Q: What does r2SCAN+rVV10 give for HfCp2Cl2 adsorbed on α-cristobalite SiO2(101) with 2.4 OSiMe3 and 2.4 OH per nm² (non-dissociative adsorption, θ = 0.61 nm⁻²) (remark: distant slab atoms move, so it may depend on the cell's size; one of several forms of this termination)?
A: The shortest hydrogen bond (O-H···Cl, from the surface's H to the acceptor) is 2.43 Å, the largest change in Hf-C bond length on adsorption is 0.045 Å, the largest change in Hf-Cl bond length on adsorption is 0.021 Å and the largest change in C-C bond length on adsorption is 0.014 Å.